Simulation summary

Crystal  Symmetry  Case  Theory  Remark  Result
hydroxylated MgO(111), with 13.1 bridging OH per nm²  -  Mg atom (in HMgO; bonded to O, and to 3 O of the surface) of the adsorbed product of the step O-Mg(C5H5)* + H2O → O-Mg(OH)* + CpH (earlier: MgCp2 binds at O-H and loses Cp as CpH), coverage 1.09 per nm²  HSE06 ΔSCF on r2SCAN+rVV10 geometries  not checked against measurements; the product may have lower forms  core-level Mg 2p3/2 binding-energy shift (relative to Mg bonded to 10 C in gaseous MgCp2) -4.19 eV
cubic BN  F-43m, no. 216  Si solute atom at an B lattice site, coherent TB on (111),, ortho-twin, in the +1 charge state  r2SCAN  not checked against measurements  dopant segregation energy at the site closest to the fault plane, taken from the side of the polar fault with the lower dopant energy, negative values meaning segregation is favored -0.032 eV; minimum segregation energy over sites near the planar fault, for the side of the polar fault on which the defect has the lower energy, negative if bound to the fault -0.129 eV
reaction RhCl(PF3)2(g) + 1/2 H2O2(g) → Rh(s) + 2 PF3(g) + 1/2 O2(g) + HCl(g)  -  -  rev-vdW-DF2  this method missed its lab check, putting depositions too far uphill  ΔE_elec of reaction 0.59 eV; Δ_rG at 200 °C, p_i = 1 bar for every gas -0.95 eV; Δ_rG at 300 °C, p_i = 1 bar for every gas -1.23 eV; Δ_rG at 400 °C, p_i = 1 bar for every gas -1.50 eV
vitreous MgSiO3  -  reaction Mg-O + H2O → Mg-OH + H-O of one molecule with one Mg-O bond, at one 1.97 Å bond picked for a low transition state and for a low product, with the attacked Mg bonded to 4 O, and the leaving O to 1 Si and 2 Mg at angles of 91° and 141° to the bond  rev-vdW-DF2 on r2SCAN+rVV10 geometries  not checked against measurements; a learned potential made the glass; other bonds change too; the search is unsure in glasses with a metal  encounter complex energy relative to the infinitely separated molecule and glass -1.37 eV
cyclo[CCH2CH(O)CHCHCH]* + O* → cyclo[CCHCH(O)CHCHCH]* + OH* on Mo(110)  -  -  harmonic transition-state theory on optB88-vdW//rev-vdW-DF2  the same calculation in rev-vdW-DF2 missed its lab check on barriers  base-10 logarithm of the per-site forward rate constant in s⁻¹ at 200 °C and unit coverages -1.6; base-10 logarithm of the per-site forward rate constant in s⁻¹ at 300 °C and unit coverages 1.0; base-10 logarithm of the per-site forward rate constant in s⁻¹ at 400 °C and unit coverages 2.8; log10(k_rev/s⁻¹) at 300 °C, per site at unit coverages 8.1
the gas-phase dissociation Si(NMe2)2(NEtMe)⁻ → Si(NMe2)2 + NEtMe⁻  -  -  ωB97M-V//ωB97X-D3(BJ)  not checked against measurements  0 K dissociation energy 2.45 eV
CH3N/NbSi2(10-12) (Si-terminated)  -  -  rev-vdW-DF2  this method missed its lab check  E_form (ref. CH4(g), NH3(g), H2(g)) -0.16 eV
Ti(OiPr)4 adsorbed on bare Co(0001)  -  coverage 0.68 per nm², intact  vdW-DF2  the same calculation in r2SCAN+rVV10 missed its lab check  binding energy to the surface (negative if bound) -1.19 eV
water interstitial (H2O or 2 OH) in a-InGaZnO4 (quench rate 270 K ps⁻¹)  -  at a site beside a void where it rests at charge 0 as two hydroxyls, with O bonded to Ga at 1.85 Å, In at 2.09 Å, and O bonded to Zn at 1.96 Å, Zn at 2.01 Å, Zn at 2.15 Å  HISS  a learned potential made the glass; not checked against measurements, and a related check on crystals missed; one site in one model  relative energy of the two-OH form (intact molecule taken as zero) -1.51 eV
perovskite CaTiO3 with 1 Ga for Ti and 1 F for O in 8 formula units  -  lowest arrangement found, stress-free, space group P1, pseudocubic axes a ≤ b ≤ c  LDA  not checked against measurements  unit-cell dimension a 3.749 Å; cell parameter along the b axis 3.766 Å; c-axis lattice constant 3.791 Å; formula-unit volume 53.52 Å3; average bond angle at the anions bridging octahedra 152.5 °; maximum absolute deviation of the lattice angles α, β, γ from 90° 1.3 °
thermal ALD of CoSi on Co/Si-terminated CoSi(100) from Co2(CO)8, then Si2H6  -  doses: 10 Pa for 2 s then 100 Pa for 10 s, with 5 s purges  a mean-field microkinetic model on rev-vdW-DF2 (worse than guessing on published processes)  this model missed its lab check; growth from the precursor alone may be false; the model has no sink for the precursor's carbon, so any that stays limits growth; unlimited, CVD-like growth from an endless supply of gas, off the film's composition, with solid C favoured  net Co atom uptake per ALD cycle at 200 °C 7.5 atoms/nm²; net Si atom uptake per ALD cycle at 200 °C 15 atoms/nm²; net Co atom uptake per ALD cycle at 300 °C 4300 atoms/nm²; net Si atom uptake per ALD cycle at 300 °C 8600 atoms/nm²; net Co atom uptake per ALD cycle at 400 °C 160000 atoms/nm²; net Si atom uptake per ALD cycle at 400 °C 310000 atoms/nm²
Ga dangling bond back-bonded to three N atoms near the Al2O3/Al0.25Ga0.75N(0001) interface  -  0.9 Å into the Al0.25Ga0.75N from interface 1, the Ga face, (0001), of Al0.25Ga0.75N against Al2O3, total charge 0, reaction: Ga-H + H′2 → Ga-H′ + HH′  HISS  one path at one site in one model; not checked against measurements  forward barrier height 1.26 eV; reverse energy barrier 1.61 eV; reaction energy, ΔE -0.35 eV
rutile-structured TiO2 with Ti-site Sn substitution (1 in 16 f.u.)  -  stress-free, space group Fmmm  r2SCAN+rVV10  not checked against measurements  calculated VBM–CBM gap 2.23 eV
dissociation of adsorbed TaNCl3 into adsorbed TaCl3 and adsorbed N on the N-terminated (10-11) surface of ε-TaN  -  -  rev-vdW-DF2  this method puts whole depositions too far uphill  reaction energy with each species adsorbed separately 0.93 eV
a-InGaZnO (In:Ga:Zn = 3:1:1)  -  O atom (neighbours Ga at 1.98 Å (which has 5 O), Zn at 1.99 Å (4 O), In at 2.08 Å (5 O), In at 2.20 Å (6 O)), pristine, quenched model 1, 1 eV broadening, energies calibrated against the measured ZnO peak  LAK with a full core hole on r2SCAN geometries  not checked against measurements; a learned potential made the glass  O K-edge XANES peak height (absolute cross section, peak 1 of 3) 0.91 Mb; O K-edge XAS peak cross-section (peak 2 of 3) 0.81 Mb; absolute height of the 3rd of 3 oxygen K-edge absorption peaks 0.41 Mb
a-InGaZnO (In:Ga:Zn = 2:1:1)  -  Ga atom (bonded to 6 O; 3.72 Å from the defect) at an O vacancy holding one H (charge +1; as H on metal; the missing O was bonded to 2 Ga and 1 Zn; nearest metals Ga at 1.9 Å, Zn at 1.9 Å, Ga at 2.4 Å, Ga at 2.4 Å and Ga at 3.4 Å)  HSE06 on r2SCAN geometries  such values missed their lab check; a learned potential made the glass; the sign means little, as η is near 1  ⁷¹Ga quadrupolar coupling constant C_Q -15.6 MHz